Calculated properties

According to evGW0@PBEsol, BaCdAsF (P4/nmm, No. 129) (-0.75% uniaxial strain along [001]) has a calculated bandgap of 1.59 eV.
At the HSE06 level, SrAu2P2 (I4/mmm, No. 139) (remark: without LO-TO splitting) shows a top zone-centre optical mode of 400 cm^-1.